According to DFT-r2SCAN, tungsten substituting for gallium near the interface of amorphous Al2O3 on amorphous InGaZnO4 (2.6 Å from interface 2 on the amorphous InGaZnO4 side) (remark: one site in one model; shallow levels aren't counted; includes a wider rearrangement of the stack) has a stable charge across the gap of amorphous InGaZnO4 of 3 e.